Calculated properties

With DFT (r2SCAN), we obtain for orthorhombic CsHgTl (space group Pnma) an energy of formation of -0.21 eV per atom. Calculations on tetragonal ordered Cd$_{0.5}$Zn$_{0.5}$GeP$_{2}$ (space group I$\bar{4}$) with r2SCANh (remark: without LO-TO splitting) yield a top optical phonon of 400 cm⁻¹.